CaRh2B2O (I4/mmm) was studied in r²SCAN, where its net magnetization equals 0.00 μB per atom.